Ac2 I1 Rh2 in P-6m2 was studied in r2SCAN+rVV10, where its electrons per atom (filled shells, I 5p) equals 5.2 and its band centre from the Fermi level (filled shells, I 5p) equals -5.09 eV.

Within r2SCAN+rVV10, Cs1 Ge1 Te5 Tl1 in I4/mcm is found to have an electrons per atom (filled shells, Cs 5p) of 6.0, a band centre from the valence band top (filled shells, Cs 5p) of -8.82 eV, an electrons per atom (filled shells, Tl 6s) of 1.9, a band centre from the valence band top (filled shells, Tl 6s) of -4.87 eV, an electrons per atom (filled shells, Tl 6p) of 1.2 and an electrons per atom (filled shells, Ge 4s) of 1.4.

Within r2SCAN, Zr3Co8Ga in R3m is found to have an electrons per atom (filled shells, Zr 4d) of 3.2, a band centre from the Fermi level (filled shells, Zr 4d) of -2.70 eV, an electrons per atom (filled shells, Co 3d) of 7.8, a band centre from the Fermi level (filled shells, Co 3d) of -2.49 eV, an electrons per atom (filled shells, Ga 4s) of 1.3 and a band centre from the Fermi level (filled shells, Ga 4s) of -7.27 eV.

Within r2SCAN, Al1 Ba2 Ge1 Pd6 in C2/m is found to have an electrons per atom (filled shells, Ge 4s) of 1.4, a band centre from the Fermi level (filled shells, Ge 4s) of -9.19 eV, an electrons per atom (filled shells, Ge 4p) of 3.0 and a band centre from the Fermi level (filled shells, Ge 4p) of -3.14 eV.

C<sub>17</sub>H<sub>17</sub>BrO<sub>5</sub> in P2<sub>1</sub> was studied in r2SCAN+rVV10, where its electrons per atom (filled shells, Br 4p) equals 5.0 and its band centre from the valence band top (filled shells, Br 4p) equals -2.18 eV.

Ag1 O6 Tl1 V2 in C2/c was studied in r2SCAN, where its electrons per atom (filled shells, Tl 6s) equals 1.9, its band centre from the valence band top (filled shells, Tl 6s) equals -2.82 eV, its electrons per atom (filled shells, Tl 6p) equals 0.5, its band centre from the valence band top (filled shells, Tl 6p) equals -3.64 eV, its electrons per atom (filled shells, Ag 4d) equals 9.8 and its band centre from the valence band top (filled shells, Ag 4d) equals -1.20 eV.

Within r2SCAN+rVV10, Ac1 Ge1 S4 Tl1 in P2<sub>1</sub>/m is found to have an electrons per atom (filled shells, Tl 6s) of 1.9, a band centre from the valence band top (filled shells, Tl 6s) of -3.63 eV, an electrons per atom (filled shells, Tl 6p) of 0.8, an electrons per atom (filled shells, Ac 6d) of 1.7, an electrons per atom (filled shells, Ac 5f) of 0.5 and a band centre from the valence band top (filled shells, Ac 5f) of -3.01 eV.

ordered BaMgGe<sub>0.5</sub>Si<sub>0.5</sub> in P4mm was studied in r2SCAN, where its electrons per atom (filled shells, Si 3p) equals 4.4 and its band centre from the Fermi level (filled shells, Si 3p) equals -1.74 eV.

Within r2SCAN, F2 O3 Se1 Zn2 in Pnma is found to have an electrons per atom (filled shells, F 2p) of 5.8 and a band centre from the valence band top (filled shells, F 2p) of -3.50 eV.

Al8 V1 W2 in C2/m was studied in r2SCAN, where its electrons per atom (filled shells, V 3d) equals 4.2, its band centre from the Fermi level (filled shells, V 3d) equals -1.47 eV, its electrons per atom (filled shells, W 5d) equals 5.4, its band centre from the Fermi level (filled shells, W 5d) equals -2.19 eV, its electrons per atom (filled shells, Al 3p) equals 2.2 and its band centre from the Fermi level (filled shells, Al 3p) equals -4.01 eV.

Ag4 Ga2 In5 in P-1 was studied in r2SCAN, where its electrons per atom (filled shells, Ag 4d) equals 9.8, its band centre from the Fermi level (filled shells, Ag 4d) equals -5.20 eV, its electrons per atom (filled shells, In 5s) equals 1.3, its band centre from the Fermi level (filled shells, In 5s) equals -5.20 eV, its electrons per atom (filled shells, In 5p) equals 2.0 and its band centre from the Fermi level (filled shells, In 5p) equals -3.45 eV.

Sr3Co2Ga3 in C2/m was studied in r2SCAN, where its electrons per atom (filled shells, Co 3d) equals 7.9, its band centre from the Fermi level (filled shells, Co 3d) equals -2.08 eV, its electrons per atom (filled shells, Ga 4s) equals 1.6, its band centre from the Fermi level (filled shells, Ga 4s) equals -5.99 eV, its electrons per atom (filled shells, Ga 4p) equals 2.7 and its band centre from the Fermi level (filled shells, Ga 4p) equals -1.64 eV.